Cr3Rh2O12 (No. 60)
functional: r2SCAN+U
ρ: 3.83 g/cm^3

Ag2TiS3 (No. 157)
functional: r2SCAN+rVV10
ρ: 5.08 g/cm^3
formation energy with respect to competing phases: 41 meV atom⁻¹
E_coh per atom: 4.18 eV atom⁻¹

Hf2Ti3NbN6 (No. 123)
functional: r2SCAN
ρ: 8.91 g/cm^3
E_coh per atom: 6.93 eV atom⁻¹
total DOS at the Fermi energy: 0.401 per eV per atom

NiCu3Ga4Al4 (R-3m)
functional: r2SCAN
ρ: 5.71 g/cm^3
formation energy with respect to competing phases: 28 meV atom⁻¹
E_coh per atom: 3.73 eV atom⁻¹
total DOS at the Fermi energy: 0.27 per eV per atom